First-principles data

Lu_La in pyrochlore lanthanum stannate (1 in 8) was studied in optB88-vdW (remark: doubtful: it includes the strain energy of another functional's geometry), where its substitution energy E_sub equals 0.35 eV.
Within PBEsol, V_O^{0} (site 3 of 4) in Sr3Al2Hf3O12 (R3) (40-atom cell, from the pure elements) is found to have a defect formation enthalpy ΔH_f of 6.42 eV.
A (110)-oriented surface of NbMnIrAl (F-43m) (10.7 Å film) was studied in HISS, where its total magnetic moment per atom equals 0.40 μ_B/atom.
Within r2SCAN, Ta4GaTe3SeS4 (R3m) is found to have a V/N of 23.9 Å^3/atom.